formula, theory, ΔE vs. initial structure [eV]
"Si: the Si(001) surface with 4 Ge added, structure 40b515", PBEsol, -1.95